Computed values

DFT-r2SCAN gives Ba2AuO2I (R-3m) a static dielectric constant ε0 of 9.

DFT-PBEsol gives SrCaB4C4 (I422) (remark: doubtful) a static dielectric constant ε0 of 22.

r²SCAN+D3(BJ)-ATM predicts that Rb2TlInO4 (P2/m) (-2% biaxial strain in the (010) plane) has a static dielectric constant ε0 of 11.

DFT-PBEsol predicts that LiSc2BiO6 (R3) (8 GPa) has a static dielectric constant ε0 of 15.

DFT-r2SCAN gives Mg2Bi2S4BrCl (Cm) a static dielectric constant ε0 of 21.

DFT-PBEsol gives Ir4SbAs3Se4 (R3) a static dielectric constant ε0 of 23.

DFT-PBEsol gives Na2YBiO4 (P2/m) (remark: doubtful: two programs disagree under PBEsol) a static dielectric constant ε0 of 38.

DFT-PBEsol predicts that calcium monotelluride (P6_3/mmc) (1.5 GPa, relaxed from the NiAs prototype) has a static dielectric constant ε0 of 12.

r²SCAN+D4 gives LaLuCu2O2Se2 (P4mm) a static dielectric constant ε0 of 20.

DFT-r2SCAN gives CuBC4N4 (P-43m) (-1.6% biaxial strain in the (001) plane) a static dielectric constant ε0 of 3.

DFT-r2SCAN predicts that Ti4Pt4In2BiSb (I-4) (remark: doubtful) has a static dielectric constant ε0 of 26.

DFT-r2SCAN gives BaTiP2S8 (P-3) (+4.5% equibiaxial strain in (0001)) (remark: doubtful) a static dielectric constant ε0 of 32.